Calculated properties

According to r²SCAN, a Zn atom (bonded to 4 O; 3.74 Å from the defect) at an O vacancy (charge 0; the missing O was bonded to 1 In and 2 Ga; nearest metals Ga at 1.4 Å, Ga at 1.5 Å, In at 2.3 Å, In at 3.3 Å and In at 3.7 Å) in non-crystalline InGaZnO4 formed by cooling at 270 kelvin per picosecond (remark: not checked against measurements; a learned potential made the glass; includes a lasting rearrangement of the glass; with the core hole its sign may differ) has an initial-state Zn 1s binding-energy shift (relative to its element's mean in the defect-free film) of -0.01 eV and an initial-state Zn 1s binding-energy shift (relative to the same atom without the defect) of -0.04 eV. According to r²SCAN, the point defect Sb_P in gallium phosphide (electrically neutral) has an on-site force constant of Sb (in any direction) of 13.0 eV/Å². According to B2GP-PLYP-D3(BJ)//ωB97X-D3(BJ), the gas-phase dissociation Ru(cod)(CO) → Ru(CO) + cod (cod: 1,5-cyclooctadiene) (remark: not checked against measurements) has a bond dissociation energy at 0 K of 3.18 eV. At the HISS level, an O vacancy near the interface of amorphous Al2O3 on bixbyite In2O3(001) (1.2 Å deep in the a-Al2O3 layer measured from interface 1, bonded to 2 Al and 1 In) (remark: one site in one model; shallow levels aren't counted; a lower structure may be missing) shows a stable charge across the gap of bixbyite In2O3 of 2 e. At the r²SCAN-D4/SMD//B3LYP-D4 with no outer waters level, the aqueous conversion of [Fe(C2H4O7P2)(H2O)4]²⁻ (octahedral, quintet, ligand bound by 2 phosphoryl O, protonated at alcohol O) to [Fe(C2H5O7P2)(OH)(H2O)2]²⁻ (trigonal bipyramidal, quintet, ligand bound by 2 phosphoryl O, protonated at alcohol O and phosphoryl O) (balanced by liquid water; ligand, in any protonation state: 1-hydroxyethane-1,1-diphosphonate) (remark: not checked against measurements) shows a standard Gibbs energy change at 25 °C of 5.9 kJ/mol. According to ωB97M-V/C-PCM//B3LYP-D4, the aqueous cleavage of the Si-Si bond of Si(SiH3)2(OH)-SiH3 (a cluster model of silicon) by HF (1 further explicit water, etchant at 1 mol/L, associative path) (remark: this method missed its lab check) has a Gibbs energy of the reactant complex relative to the separated reactants (25 °C) of 17.7 kJ/mol, a Gibbs energy of the first transition state relative to the separated reactants (Si-F forms and H transfer, 25 °C) of 101.2 kJ/mol, a Gibbs energy of the first intermediate relative to the separated reactants (adduct, 25 °C) of 66.8 kJ/mol, a Gibbs energy of the second intermediate relative to the separated reactants (with the bond broken and a new group on the center, 25 °C) of 141.9 kJ/mol, a Gibbs energy of the third transition state relative to the separated reactants (H transfer, 25 °C) of 162.6 kJ/mol and a Gibbs energy of the product complex relative to the separated reactants (25 °C) of -88.6 kJ/mol. According to scalar-relativistic Hartree-Fock, the Ca–Sr pair (neutral atoms, isolated) (head-on approach along the lowest potential curve found, at the stated c.m. energy) (remark: not checked against measurements) has a distance of closest approach (at 1000 eV) of 0.557 Å and a distance of closest approach (at 3000 eV) of 0.3822 Å. At the PW6B95-D3(BJ)//ωB97X-D3(BJ) level, the protonolysis reaction NbF5(g) + CH3OH(g) → Nb(CH3O)F4(g) + HF(g) (remark: the same calculation in ωB97M-V missed its lab check on activation energies) shows an activation enthalpy at 298 K (from separated reactants, singlet path) of 0.4 kJ/mol.